DFT results

ZrTiPbN2 (Cmcm); DFT (LDA); calculated band gap: 0.00 eV
Nb2CSb MAX phase (P63/mmc); OFR2; DOS within ~0.2 eV of EF: 0.536 states/eV per atom
Zr3FeO (Pm-3m), on the lattice of Zr3TiO; DFT-PBEsol; total magnetic moment per atom: 0.47 μB/atom
MgBe2S3 (Cc); optB86b-vdW; volume per atom: 16.9 Å³/atom
Ba2CrO4 (I4/mmm); DFT-r2SCAN; DOS within ~0.2 eV of EF: 0.495 states/eV per atom; spin polarization near EF: 100 %; GH: 40.66 GPa; Young's modulus (Voigt–Reuss–Hill average): 106.5 GPa; elastic stiffness c11: 122.2 GPa; elastic stiffness c12: 91.58 GPa
CsBaF3 (R3c), on the lattice of FrBaF3; DFT-PBEsol; lowest zone-centre optic mode frequency (negative when imaginary): 49.68 cm^-1
hexagonal mercury(II) oxide, +2.4% uniaxial strain along [0001], other dimensions held; r2SCAN+D4; strain energy Es: 2.106 meV atom⁻¹; uniaxial stress (+ tensile, − compressive): 1.699 GPa
SrAg2SiS3Se (P1); DFT-PBEsol; B0: 51 GPa